{"formula": "O hopping along O-Si⁴⁺-O at a Si(110)/SiO2 interface, model H (around 10: Si-O-Si 122° and 120°)", "xc": "r2SCAN (CP2K, on a learned potential's structure)", "site energy difference (final site minus initial site) [eV]": 0.395, "migration energy [eV]": 0.727}
{"formula": "O* on +4%-strained Pt/Pt/Ru(0001)", "xc": "PET-MAD (a learned potential)", "adsorption energy ΔE_O at θ = 1/4 ML [eV]": -1.98, "adsorption energy of oxygen on increasing the coverage from 1/4 to 1/2 ML [eV]": -1.34, "differential O adsorption energy from 1/2 to 1 ML [eV]": -0.165, "perpendicular stretch frequency ν⊥ of O adatoms at 1/4 ML [1/cm]": 431}
{"formula": "K migrating along O-Si⁴⁺-O in a-SiO2 (model D, around site 15, Si-O-Si angles 115° and 139°)", "xc": "PET-MAD (a learned potential)", "E_f (relative to the atom in c-Si) [eV]": -7.89, "site energy difference (final site minus initial site) [eV]": 0.460}
{"formula": "W Σ7(123) GB + O_i (site 1)", "xc": "LDA (SIESTA, unrelaxed, minimal basis)", "area-specific resistance (ASR) [fΩ m²]": 0.5255}
{"formula": "intergranular boundary parallel to (11-24) in Ru", "xc": "PET-MAD (a learned potential)", "grain boundary formation energy [J m⁻²]": 1.69, "excess volume Vex [Å]": 0.334}
{"formula": "O on Ta(110) under -3.5% strain", "xc": "r2SCAN (our DFT code, free layers: 2, k points: 12, layers: 4, spin orbit: False, vacuum ang: 18)", "adsorption energy ΔE_O at θ = 1/4 ML [eV]": -5.08, "change in surface work function upon adsorption of 1/4 ML [eV]": -0.46}
{"formula": "P hopping along Si⁰-Si³⁺-O at a rough Si(001)/SiO2 interface (entry 2: Si-Si 2.27 Å, Si-O-Si 124°) with charge +1", "xc": "PET-MAD (a learned potential)", "defect formation energy relative to the atom in c-Si and an equally charged host [eV]": 2.84, "site energy difference (final site minus initial site) [eV]": 2.55}
{"formula": "Σ = 11 (332) boundary in rhodium", "xc": "r2SCAN (our DFT code, on a learned potential's structure)", "area-specific resistance (ASR) [fΩ m²]": 0.3374}